Task: estimate the DFT (r2SCAN) result for SrCuAl2Si [I4mm].
Answer: mean interband ε2 from 800 to 2500 nm 18

Measurements on Al3Ti (D0_22, I4/mmm) find a density of 3.369 g/cm³. Measurements on Al3Ti (tI8, I4/mmm) find a shear modulus of 93 GPa (polycrystal, average of single-crystal constants), a Young's modulus of 215.7 GPa (polycrystal, average of single-crystal constants) and a bulk modulus of 105.6 GPa (polycrystal, average of single-crystal constants).
Q: What does DFT (r2SCAN) give for Al3Ti [No. 139]?
A: The shear modulus is 96.0 GPa, the Young's modulus is 226 GPa, the Poisson ratio is 0.18, the density is 3.43 g/cm³, the hydrostatic bulk modulus is 116 GPa and the universal anisotropy index is 0.19.